First-principles data

According to r2SCAN, a Ga atom (bonded to 4 O; 3.24 Å from the defect) at interstitial H (charge -1; as H on metal; nearest metals In at 1.7 Å, Zn at 3.0 Å, Ga at 3.2 Å, Zn at 3.4 Å and Zn at 3.5 Å) in InGaZnO$_4$ (amorphous, quench rate = 270 K/ps) (remark: not checked against measurements; a learned potential made the glass; usually not the lowest form at this charge; without the cell's charged background, about 0.2 eV higher per unit of positive charge; with the core hole its sign may differ) has an initial-state Ga 1s core-level shift (CLS) from the mean Ga binding energy in the defect-free film of -0.14 eV and an initial-state contribution to the Ga 1s binding energy shift, referenced to the same atom with no defect present of -0.03 eV.